First-principles data

Compound	System	Theory	Result
gaseous Cu(iPr-amd)	iPr-amd: N,N'-diisopropylacetamidinate	PBE0-D3(BJ)	d_min(Cu-N), centre to ligand 1.995 angstrom; r_max(Cu–N) between the central atom and its ligands 2.003 angstrom; partial charge on the central Cu from intrinsic atomic orbitals 0.60 e; Bader charge on the central Cu 0.56 e
gaseous Cu(Me-amd)	Me-amd: N,N'-dimethylacetamidinate	PBE0-D3(BJ)	d_min(Cu-N), centre to ligand 1.998 angstrom; r_max(Cu–N) between the central atom and its ligands 2.003 angstrom; partial charge on the central Cu from intrinsic atomic orbitals 0.61 e; Bader charge on the central Cu 0.57 e
gaseous Cu(nacnac)(py)	nacnac: N,N'-dimethyl-2,4-pentanediiminato, py: pyridine	PBE0-D3(BJ)	shortest center-to-ligand Cu-N distance 1.910 angstrom; largest Cu-N separation between central Cu and a ligand N 1.930 angstrom; q(Cu) of the central atom, IAO 0.72 e; Bader charge of the central Cu atom 0.65 e
gaseous Cu(nacnac)(PMe3)	nacnac: N,N'-dimethyl-2,4-pentanediiminato	PBE0-D3(BJ)	shortest center-to-ligand Cu-N distance 1.933 angstrom; largest Cu-N separation between central Cu and a ligand N 1.937 angstrom; distance from the central Cu to the ligand P atom 2.135 angstrom; q(Cu) of the central atom, IAO 0.63 e; Bader charge of the central Cu atom 0.48 e